formula, space group, system, measured, theory, computed band gap E_g [eV]
AlCu, "P-1, triclinic", +1% [001] uniaxial strain, "unstrained AlCu (body-centered orthorhombic): band gap 0 eV (metallic, no gap)", r2SCAN+D4, 0.0